First-principles data

Formula, Space group, Theory, Minimum optical phonon frequency ω_min at the Γ point (imaginary modes negative) [1/cm]
Ta5Mo, P4/mmm, r²SCAN, 42.60